Simulation summary

We ran GGA-PBEsol on a neutral Ti vacancy (site 2 of 2) in ZrTi4NbN6 [P2/m] (24-atom cell) and found that its density of states within about 0.4 eV of the Fermi energy is 0.355 states/eV per atom.

We ran HISS on D022 titanium trialuminide and found that its density of states within about 0.4 eV of the Fermi energy is 0.337 states/eV per atom.